low-density non-crystalline InGaZnO4 (mass density 5.53 g/cm³), In atom (bonded to 5 O and 1 H; to 6 O without the defect; 1.89 Å from the defect) at interstitial H (charge -1; as H on metal; nearest metals Zn at 1.7 Å, In at 1.9 Å, Zn at 2.9 Å, In at 2.9 Å and In at 3.4 Å) by LAK on r²SCAN geometries (remark: such values missed their lab check, which had only other elements; a learned potential made the glass; usually not the lowest form at this charge) → quadrupole coupling C_Q of ¹¹⁵In -137 MHz